| formula | space group | theory | volume [Å³/atom] |
|---|---|---|---|
| Ti5TaAl2C4 (titanium tantalum aluminum carbide) | P3m1 | r²SCAN+SOC | 12.7 |
| Zr2NiSi | P21/m | PBEsol | 17.0 |